Calculated properties

formula & symmetry & method & remark & formation energy referenced to the I4̄2m phases of PbCd₃Se₄ and PbHg₃Se₄ [meV atom⁻¹] \\
\hline
PbCd2HgSe4 & I-42m & LDA & doubtful: it includes the strain energy of another functional's geometry & 1.210 \\